HfS2, sheet / WC / electron effective mass m*: 0.40 mₑ